DFT results

According to DFT (r2SCAN), Eu4Na5Si4O16F (No. 82) has a maximum phonon frequency of 1025 cm^-1, a highest LO phonon frequency at Γ of 1025 cm^-1, a first moment of the normalized phonon density of states of 371 cm^-1, a first-moment Debye temperature of 712 K, a largest gap in the vibrational density of states (VDOS) of 285 cm^-1 and a ZPE of 69.0 meV atom⁻¹.
At the r2SCAN+U level, PdNi2F6 (No. 136) shows a maximum phonon frequency of 527 cm^-1, a highest LO phonon frequency at Γ of 524 cm^-1, a first moment of the normalized phonon density of states of 273 cm^-1, a first-moment Debye temperature of 524 K, a largest gap in the vibrational density of states (VDOS) of 8 cm^-1 and a ZPE of 50.8 meV atom⁻¹.
According to DFT (r2SCAN), IrBa3LiO6 (No. 15) has a maximum phonon frequency of 661 cm^-1, a first moment of the normalized phonon density of states of 270 cm^-1, a first-moment Debye temperature of 518 K, a largest gap in the vibrational density of states (VDOS) of 55 cm^-1, a ZPE of 50.2 meV atom⁻¹ and a cv at 298 K of 0.328 J/(g K).
At the DFT (r2SCAN) level, silver tetracyanoborate (No. 215) shows a maximum phonon frequency of 2321 cm^-1.
According to DFT (r2SCAN), InGeNbO6 (P42nm) has a maximum phonon frequency of 828 cm^-1, a first moment of the normalized phonon density of states of 386 cm^-1, a first-moment Debye temperature of 740 K, a largest gap in the vibrational density of states (VDOS) of 17 cm^-1, a ZPE of 71.7 meV atom⁻¹ and a cv at 298 K of 0.441 J/(g K).
At the DFT (r2SCAN) level, In4GeS3 (I4/mmm) shows a maximum phonon frequency of 213 cm^-1, a first moment of the normalized phonon density of states of 125 cm^-1, a first-moment Debye temperature of 241 K, a largest gap in the vibrational density of states (VDOS) of 0 cm^-1, a ZPE of 23.3 meV atom⁻¹ and a cv at 298 K of 0.307 J/(g K).
At the r2SCAN+U+rVV10 level, RhCrBr6 (No. 5) shows a maximum phonon frequency of 289 cm^-1, a highest LO phonon frequency at Γ of 287 cm^-1, a first moment of the normalized phonon density of states of 153 cm^-1, a first-moment Debye temperature of 293 K, a largest gap in the vibrational density of states (VDOS) of 39 cm^-1 and a ZPE of 28.4 meV atom⁻¹.
According to r2SCAN+U, nickel pyrovanadate (No. 12) has a maximum phonon frequency of 1020 cm^-1, a highest LO phonon frequency at Γ of 1020 cm^-1, a first moment of the normalized phonon density of states of 379 cm^-1, a first-moment Debye temperature of 728 K, a largest gap in the vibrational density of states (VDOS) of 121 cm^-1 and a ZPE of 70.6 meV atom⁻¹.
At the DFT (r2SCAN) level, TiBi2CaO6 (No. 146) shows a maximum phonon frequency of 679 cm^-1, a highest LO phonon frequency at Γ of 679 cm^-1, a first moment of the normalized phonon density of states of 297 cm^-1, a first-moment Debye temperature of 570 K, a largest gap in the vibrational density of states (VDOS) of 22 cm^-1 and a ZPE of 55.2 meV atom⁻¹.
According to r2SCAN+rVV10, ZnAl4S7 (Pmn21) has a maximum phonon frequency of 554 cm^-1, a highest LO phonon frequency at Γ of 554 cm^-1, a first moment of the normalized phonon density of states of 273 cm^-1, a first-moment Debye temperature of 523 K, a largest gap in the vibrational density of states (VDOS) of 17 cm^-1 and a ZPE of 50.7 meV atom⁻¹.
At the r2SCAN+U level, BiMn(BO3)2 (P-1) shows a maximum phonon frequency of 1372 cm^-1, a highest LO phonon frequency at Γ of 1356 cm^-1, a first moment of the normalized phonon density of states of 498 cm^-1, a first-moment Debye temperature of 956 K, a largest gap in the vibrational density of states (VDOS) of 207 cm^-1 and a ZPE of 92.7 meV atom⁻¹.
According to r2SCAN+rVV10, K2CuCl3 (Pnma) has a maximum phonon frequency of 245 cm^-1, a highest LO phonon frequency at Γ of 245 cm^-1, a first moment of the normalized phonon density of states of 132 cm^-1, a first-moment Debye temperature of 254 K, a largest gap in the vibrational density of states (VDOS) of 0 cm^-1 and a ZPE of 24.6 meV atom⁻¹.